Interstitial Al in 4H-SiC [P63mc] (in the lowest form on its migration path) was studied in PBEsol (remark: a rival form or path lies close; not checked against measurements), where its relaxation volume of the defect with charge +1, electron chemical potential at the VBM equals 14.3 Å^3 and its Ω_rel for q = +1 with EF at the conduction-band minimum equals 14.5 Å^3.
A nearest-neighbor As_Si–As_Si pair in diamond cubic silicon [Fd3̄m, no. 227] (ground-state structure at each charge state q) was studied in HSE06 (remark: the pair may not be bound), where its relaxation volume of the defect with charge +2, electron chemical potential at the VBM equals 5.6 Å^3, its Ω_rel for q = +2 with EF at the conduction-band minimum equals -0.1 Å^3, its dE_f/dε_∥ ((001) biaxial strain, tension positive, charge state +2, EF = E_VBM) equals -43 meV/% and its strain derivative of the defect formation energy under uniaxial tension along [110], charge state +2, Fermi level at the VBM equals -20 meV/%.
The point defect C_O in baddeleyite-type hafnium oxide (ground-state structure at each charge state q) was studied in r2SCAN (remark: not checked against measurements), where its relaxation volume of the defect with charge +1, electron chemical potential at the VBM equals 2.3 Å^3 and its Ω_rel for q = +1 with EF at the conduction-band minimum equals 3.2 Å^3.
Co on Ga's site in beta-Ga2O3 [C2/m] (in its lowest form at each charge) was studied in HSE06 (remark: not checked against measurements), where its relaxation volume of the defect with charge +1, electron chemical potential at the VBM equals -5.1 Å^3 and its Ω_rel for q = +1 with EF at the conduction-band minimum equals 2.3 Å^3.